Simulation summary

DFT-PBEsol gives YGaN2 (R3m) (lattice fixed to that of ScGaN2) (remark: without LO-TO splitting) a highest phonon wavenumber at q = 0 (without LO–TO splitting) of 803 cm⁻¹.

DFT-r2SCAN gives NbWRu6Si4 (I4/mmm) (remark: without LO-TO splitting) a highest phonon wavenumber at q = 0 (without LO–TO splitting) of 424 cm⁻¹.

DFT-PBEsol gives GaSbTe3 (P2_1/m) (remark: without LO-TO splitting) a highest phonon wavenumber at q = 0 (without LO–TO splitting) of 188 cm⁻¹.

DFT-r2SCAN predicts that YTi2Mn3 (P4/mmm) (remark: doubtful; without LO-TO splitting) has a highest phonon wavenumber at q = 0 (without LO–TO splitting) of 224 cm⁻¹.

PET-OMAD-S (machine-learned potential) gives ZnHgSn2P3Sb (P1) (remark: without LO-TO splitting) a highest phonon wavenumber at q = 0 (without LO–TO splitting) of 326 cm⁻¹.

PET-OMAD-S (machine-learned potential) gives LiScSe2 (R-3m) (remark: without LO-TO splitting) a highest phonon wavenumber at q = 0 (without LO–TO splitting) of 317 cm⁻¹.

DFT-r2SCAN predicts that KZrF5 (Immm) (remark: without LO-TO splitting) has a highest phonon wavenumber at q = 0 (without LO–TO splitting) of 598 cm⁻¹.

PET-MAD-S 1.6 (machine-learned potential) predicts that Cr2Co (Fd-3m) (remark: without LO-TO splitting) has a highest phonon wavenumber at q = 0 (without LO–TO splitting) of 406 cm⁻¹.

PET-OMAD-S (machine-learned potential) gives CaInN (P4/nmm) (remark: without LO-TO splitting) a highest phonon wavenumber at q = 0 (without LO–TO splitting) of 641 cm⁻¹.

DFT-r2SCAN predicts that Zr2PtAl3 (P3m1) (lattice fixed to that of Ti2PtAl3) (remark: without LO-TO splitting) has a highest phonon wavenumber at q = 0 (without LO–TO splitting) of 440 cm⁻¹.

DFT-HSE06 predicts that CaScAg2Pb2 (P-3m1) (on the lattice of CaScCu2Pb2) (remark: without LO-TO splitting) has a highest phonon wavenumber at q = 0 (without LO–TO splitting) of 218 cm⁻¹.

rev-vdW-DF2 predicts that ZrS3 (P21/m) (+2.25% uniaxial strain along [100]) (remark: without LO-TO splitting) has a highest phonon wavenumber at q = 0 (without LO–TO splitting) of 506 cm⁻¹. In the lab, unstrained ZrS3 (P21/m) shows a highest zone-centre phonon of 527 cm⁻¹ (298 K, Ag mode, Raman).